When CaAgSnTe$_{3}$ [P2$_{1}$/m, #11] is calculated with r²SCAN+rVV10, the density of electronic states at ε$_{F}$ is 0.44 per eV per atom. When tetragonal Li2 S4 Sr1 Ti1 [I-42m] is calculated with r²SCAN, the energy offset between the first and second valence bands is 0.38 eV. When La$_{2}$PdAu$_{3}$ [Pmm2, #25] is calculated with r²SCAN, the ε$_{2}$^inter(3 eV) is 9.7 and the ε$_{2}$^inter(5 eV) is 7.1. We ran r²SCAN+U on Na$_{3}$NiGa$_{2}$O$_{6}$ [C2/m, #12] and found that its enthalpy of formation is -1.86 eV per atom.